{"compound": "In₂SeS", "space_group": "#123", "method": "PET-MAD-S 1.6 (machine-learned potential)", "highest zone-center phonon frequency of the computed cell [1/cm]": 156.7, "energy relative to the composition-weighted average of InSe and InS in their Fm3̄m forms [meV per atom]": 10.94}
{"compound": "PbSbO2Br", "space_group": "I4mm", "system": "(100) surface, 3.9 Å film", "method": "GGA-PBE", "surface energy [J/m^2]": 0.22}
{"compound": "InGa2AlAs4", "space_group": "P-4m2", "system": "neutral As vacancy (next to 2 Ga and 2 In), 64-atom cell", "method": "r²SCAN", "total magnetic moment per cell [μ_B]": 1, "max. atomic spin moment m_s [μ_B]": 0.083}
{"compound": "WSiC2", "space_group": "P3m1", "system": "neutral W vacancy (site 2 of 3), 48-atom cell, from the pure elements", "method": "GGA-PBE", "remark": "doubtful: the cell isn't fully relaxed", "E_f [eV]": 2.53}